First-principles data

1. Ag3InGa2Se6 (I-4), (106) slab: r2SCAN+rVV10 surface formation energy 0.51 J/m^2
2. BiAsTe3 (R3m), temperature: 600, bands: hse06, carriers: holes, doping: 19: phonons at Γ and the response to a field (r2SCAN+rVV10) static dielectric constant εs (AMSET input) 208.8, effective PO phonon energy ħω_PO 18 meV
3. Au3Cr7O12 (P63/mcm): HSE net spin moment 0.00 Bohr magnetons per atom
4. CuAsTe (C2/c), temperature: 600, bands: hse06, carriers: electrons, doping: 19: strained cells' levels (r2SCAN, without spin-orbit coupling) CBM deformation potential E_def 2.2 eV
5. CaCu4Au (Cmmm): r²SCAN net spin moment 0.00 Bohr magnetons per atom
6. YBi15O24 (Pm): r²SCAN density ρ 8.78 g/cc, energy relative to competing phases 34 meV atom⁻¹, E_coh 4.08 eV atom⁻¹
7. Er2Cu2In (P4/mbm): r²SCAN density ρ 9.47 g/cc, energy relative to competing phases -39 meV atom⁻¹, DOS at EF 0.76 per eV per atom
8. NaPtAlO4 (Imma), (110) slab: r²SCAN ionisation energy 5.67 eV
9. Ba3GaO5 (I4/mcm), (101) slab: r²SCAN surface formation energy 0.55 J/m^2
10. Sc3Ga2Al6Ge (C2/m), (22-1) slab: r²SCAN surface formation energy 1.00 J/m^2
11. LiIn2PTe2 (I-4m2): r2SCAN+rVV10 enthalpy of formation -0.59 eV atom⁻¹
12. Ag8BrCl (Amm2): r2SCAN, from the optical spectrum Drude plasma energy ħω_p 4.22 eV
13. CdIr2Se4 (Fd-3m): r²SCAN compression modulus 100 GPa
14. ZnNiAu6O12 (R-3m), temperature: 300, grain: 50: Boltzmann equation in PET-MAD, on a structure that the potential relaxed and DFT didn't coherence (tunnelling) conductivity normalised to total κL at 300 K (BTE, MLIP force constants) 1.59 %, relative contribution of four-phonon processes to the scattering of heat-carrying modes at 300 K, from the Boltzmann transport equation with a machine-learned potential 5.5 %, Λ50 at 300 K (phonon BTE, MLIP) 195.8 nm, phonon thermal conductivity along a at 300 K from the BTE with MLIP force constants 20.51 W m⁻¹ K⁻¹, lattice thermal conductivity along the b axis at 300 K from the Boltzmann transport equation with a machine-learning potential 20.51 W m⁻¹ K⁻¹, c-axis lattice thermal conductivity at 300 K from the Boltzmann transport equation with a machine-learned potential 20.67 W m⁻¹ K⁻¹
15. InGeSe3 (P-31m): r2SCAN+rVV10 r2SCAN phonon thermal conductivity in the a direction at 300 K from Boltzmann transport theory 4.51 W m⁻¹ K⁻¹, κ_lat,b (300 K, BTE, r2SCAN) 4.51 W m⁻¹ K⁻¹, phonon MFP at 50% of cumulative κL at 300 K from the Boltzmann transport equation with r2SCAN 49.9 nm, isotope-pure κph at T = 300 K, averaged over directions (BTE, r2SCAN) 3.46 W m⁻¹ K⁻¹, Γ_4ph/Γ_total of heat-carrying phonons at 300 K (r2SCAN, BTE) 7.0 %, largest principal value of the lattice thermal conductivity tensor at 300 K from r²SCAN with van der Waals interactions 4.5 W m⁻¹ K⁻¹
16. ZnAlNOF6 (Pnma): HSE06+D3 calculated energy band gap 4.31 eV
17. B2AsP (I-42d): HSEsol calculated Eg^dir 1.97 eV, density ρ 4.28 g/cc, energy relative to competing phases 4 meV atom⁻¹
18. Cd2As3P (C2): r2SCAN+rVV10 shear modulus 24 GPa, elastic modulus 61 GPa
19. Ru4Te7Se (R3), (11-20) surface: r²SCAN (remark: may be polar) surface formation energy 1.15 J/m^2
20. SbAs9Cl26 (P-1): rev-vdW-DF2 atomic volume 29.0 A^3/atom
21. BaGe3 (P63/mmc), (10-12) surface: r²SCAN work function 3.56 eV
22. TlYO2 (R-3m), temperature: 300, carriers: electrons, doping: 19: r2SCAN's bands with HSE06's correction to the gap (with spin-orbit coupling) calculated fundamental gap including spin–orbit effects 2.20 eV
23. Ba2OS (R-3m): r2SCAN+rVV10 shear modulus 27 GPa, elastic modulus 71 GPa
24. NaPd3B2 (P6/mmm): r²SCAN density ρ 7.51 g/cc, energy relative to competing phases 106 meV atom⁻¹, E_coh 4.48 eV atom⁻¹, DOS at EF 0.31 per eV per atom
25. Li2ThS3 (C2/m): r²SCAN shear modulus 21 GPa, elastic modulus 54 GPa
26. LiAlSiTe4 (Pm), (010) slab: r2SCAN+rVV10 (remark: perhaps lowered by a distortion) surface formation energy 0.43 J/m^2
27. NaTmZnS3 (R3m), temperature: 300: r2SCAN+rVV10 r2SCAN BTE lattice thermal conductivity along c at 300 K 2.05 W m⁻¹ K⁻¹
28. Cu2AlBSe4 (I-4): HSE calculated Eg^dir 2.64 eV, calculated fundamental gap including spin–orbit effects 2.59 eV
29. Sc4Hf2Si6O19N2 (C2/m): derived from first-order quasi-harmonic phonons in HSE06 (with r2SCAN's k-mesh correction) HSE06 thermoelastic relaxation strength Δ at 300 K 1.16 parts per thousand
30. K5AlO4 (Pca21): r²SCAN density ρ 2.60 g/cc, energy relative to competing phases 44 meV atom⁻¹, E_coh 3.76 eV atom⁻¹
31. MgCo2S4 (Fd-3m), (110) slab, spin-restricted: r²SCAN surface formation energy 1.09 J/m^2
32. Be5Si2N6 (Cm), spin-restricted: HSE calculated energy band gap 4.09 eV